Simulation summary

adsorbate-free InP(110), reaction GaCl3(g) → GaCl2* + Cl* (dissociative adsorption; GaCl2 goes to the P atom and Cl to the In atom) at two bonded surface atoms (bare In and bare P), slab model with a 1.47 nm² lateral cell; transition-state theory on ωB97M-V//r²SCAN+rVV10 (remark: r2SCAN+rVV10 missed its lab check on barriers); log10(k/s⁻¹) from the adsorbed state at 400 °C 6.7; log10(k/s⁻¹) from the adsorbed state at 550 °C 7.9; log10(k/s⁻¹) from the adsorbed state at 700 °C 8.7